Simulation summary

MgAl2GeN4 (Pmn21), temperature: 300 | Boltzmann equation in r²SCAN | r2SCAN BTE lattice thermal conductivity at room temperature, averaged over x, y and z: 89.84 W/(m K) | lattice contribution to the thermal conductivity along the least conducting axis at room temperature, calculated by solving the BTE with the r²SCAN functional: 84.60 W/(m K) | κL anisotropy (max/min) at room temperature from the r²SCAN phonon BTE: 1.09 | mean fractional phonon linewidth ⟨Γ/ω⟩ at room temperature from r²SCAN: 0.3 % | r2SCAN coherence fraction κC/(κP + κC) at room temperature: 0.25 %
Mg₂CdTe₃ (magnesium cadmium telluride) (Cc), temperature: 300, grain: 20 | Boltzmann equation in r²SCAN+rVV10 | r2SCAN BTE lattice thermal conductivity at room temperature, averaged over x, y and z: 4.53 W/(m K) | lattice contribution to the thermal conductivity along the least conducting axis at room temperature, calculated by solving the BTE with the r²SCAN functional: 4.29 W/(m K) | κL anisotropy (max/min) at room temperature from the r²SCAN phonon BTE: 1.11 | r2SCAN Boltzmann-equation mean phonon linewidth relative to frequency at room temperature: 1.20 % | average lattice thermal conductivity at room temperature for a grain size of 20 nm (r2SCAN+rVV10): 1.11 W/(m K)
chalcopyrite BeSnP₂, temperature: 300, grain: 1000 | Boltzmann equation in r²SCAN | r2SCAN BTE lattice thermal conductivity at room temperature, averaged over x, y and z: 35.54 W/(m K) | lattice contribution to the thermal conductivity along the least conducting axis at room temperature, calculated by solving the BTE with the r²SCAN functional: 32.98 W/(m K) | κL anisotropy (max/min) at room temperature from the r²SCAN phonon BTE: 1.12 | r2SCAN Boltzmann-equation mean phonon linewidth relative to frequency at room temperature: 0.28 % | off-diagonal fraction κOD/κL at room temperature (BTE, r2SCAN): 0.39 % | orientationally averaged lattice thermal conductivity κ_lat for 1000 nm grains at room temperature from the Boltzmann transport equation with r2SCAN: 21.78 W/(m K)
Al2GeS (I-42d), temperature: 300, grain: 20 | Boltzmann equation in r²SCAN+rVV10 | r2SCAN BTE lattice thermal conductivity at room temperature, averaged over x, y and z: 17.63 W/(m K) | lattice contribution to the thermal conductivity along the least conducting axis at room temperature, calculated by solving the BTE with the r²SCAN functional: 17.45 W/(m K) | κL anisotropy (max/min) at room temperature from the r²SCAN phonon BTE: 1.03 | r2SCAN Boltzmann-equation mean phonon linewidth relative to frequency at room temperature: 0.70 % | off-diagonal fraction κOD/κL at room temperature (BTE, r2SCAN): 1.15 % | orientationally averaged lattice thermal conductivity κ_lat for 20 nm grains at room temperature from the Boltzmann transport equation with r2SCAN: 3.73 W/(m K)